Simulation summary

Q: What does PBEsol at r2SCAN's lattice give for a C atom occupying a Si lattice site neighboring a Zr atom occupying a Si lattice site (C_Si–Zr_Si) in alpha-quartz O2Si (P3221) (charge 0, C1 symmetry, local vibrational mode: the 3rd highest of 5, in a phonon gap) (remark: its lab check passed, but had no case like this; the structure may be metastable in r2SCAN)?
A: The ω_harm is 964 1/cm.

Q: What does r2SCAN+rVV10 give for a gain peak (mostly the Si-H stretch of SiH2 bonded to Cl and Si; the lower in wavenumber of 2 such) in the infrared difference spectrum (after less before, reacting groups only, field normal to the surface, 20 cm-1 line width) of the step SiH3Cl(g) → SiH2Cl* + H* (at the two atoms of one dimer (bare Si and bare Si)) on silicon (001) (clean, 2x1 reconstruction) (2.4 nm² supercell) (remark: the product may have lower forms)?
A: The harmonic vibrational wavenumber ν̃ is 2191 1/cm.